Calculated properties

[r2SCAN+rVV10] triclinic Ta2Hg3O2F8 (#2): net magnetization = 0.0 μ_B/atom
[r2SCAN, of the electrons alone, at long wavelengths] rhombohedral Al2LiNa5F12 (#146): refractive index = 1.361, birefringence magnitude = 0.000